Computed values

When a 2D sheet of WSeTe (uniaxially strained by +0.75% along a shortest lattice vector) is calculated with Stillinger-Weber (force field), the energy relative to the unstrained structure is 0.615 meV/atom and the uniaxial stress as force per unit width (positive for tension) is 0.766 N/m.
When alpha-gallium orthophosphate [P3_121] (under biaxial strain of -2.4% in the (0001) plane) is calculated with SevenNet-0 (machine-learned potential), the energy relative to the unstrained structure is 3.310 meV/atom and the mean in-plane stress (negative in compression) is -1.685 GPa.
We ran MACE-MPA-0 (machine-learned potential) on Ga5AlN6 [R3] (+1.6% uniaxial strain along [0001], other dimensions held) and found that its energy relative to the unstrained structure is 3.220 meV/atom and its axial stress under uniaxial loading (tensile positive) is 5.563 GPa.
When Cd2SeS [Pmn2_1] (under biaxial strain of +0.5% in the (001) plane) is calculated with PBE, the energy relative to the unstrained structure is 0.119 meV/atom and the mean in-plane stress (negative in compression) is 0.219 GPa.
When Nb7MoN8 [Pmm2] (under biaxial strain of -0.8% in the (010) plane) is calculated with PET-OMat-S (machine-learned potential), the energy relative to the unstrained structure is 2.981 meV/atom and the mean in-plane stress (negative in compression) is -5.454 GPa.
We ran rigid-ion Morse (force field) on Ba2SrTi3O9 [P4/mmm] (ε = -4.5% along [100], all other strain components zero) and found that its energy relative to the unstrained structure is 21.69 meV/atom and its axial stress under uniaxial loading (tensile positive) is -13.27 GPa.
When PbSn4Te5 [I4/mmm] (+2% biaxial strain in the (100) plane) is calculated with r²SCAN, the energy relative to the unstrained structure is 6.854 meV/atom and the mean in-plane stress (negative in compression) is 1.622 GPa.
We ran MACE-MPA-0 (machine-learned potential) on Bi2ZrWO8 [C2] ((010) biaxial strain, ε∥ = +2.4%, ε⊥ = 0) and found that its energy relative to the unstrained structure is 13.29 meV/atom and its mean in-plane stress (negative in compression) is 5.933 GPa.
We ran PBEsol on chalcopyrite AgGaSe2 [I-42d] (-1.6% uniaxial strain along [100]) and found that its energy relative to the unstrained structure is 0.707 meV/atom and its axial stress under uniaxial loading (tensile positive) is -0.530 GPa.
When Mn4InAlB4 [Cmmm] (under +2.25% shear between [001] and [100]) is calculated with PET-OMat-S (machine-learned potential), the energy relative to the unstrained structure is 2.091 meV/atom and the shear stress is 3.044 GPa.
When WMoSi4 [P4/mmm] (-1% uniaxial strain along [110]) is calculated with PET-OMat-S (machine-learned potential), the energy relative to the unstrained structure is 1.832 meV/atom and the axial stress under uniaxial loading (tensile positive) is -4.304 GPa.
When RbLiF2 [C2/c] (+0.8% uniaxial strain along [100]) is calculated with PBEsol, the energy relative to the unstrained structure is 0.154 meV/atom and the axial stress under uniaxial loading (tensile positive) is 0.405 GPa.
We ran PBE+D3(BJ) on CuBiSCl2 [Cmcm] (uniaxial [100] strain of +1%) and found that its energy relative to the unstrained structure is 0.206 meV/atom and its axial stress under uniaxial loading (tensile positive) is 0.382 GPa.
When InGaPSb [P3m1] (under biaxial strain of -2.4% in the (0001) plane) is calculated with PBE, the energy relative to the unstrained structure is 13.00 meV/atom and the mean in-plane stress (negative in compression) is -3.152 GPa.
When PdNiSi2 [Pmn2_1] (uniaxial [001] strain of -0.5%) is calculated with MACE-MPA-0 (machine-learned potential), the energy relative to the unstrained structure is 0.150 meV/atom and the axial stress under uniaxial loading (tensile positive) is -0.714 GPa.
When SnGe7 [Cm] (under +2.25% shear between [010] and [100]) is calculated with PET-OMat-S (machine-learned potential), the energy relative to the unstrained structure is 1.178 meV/atom and the shear stress is 0.653 GPa.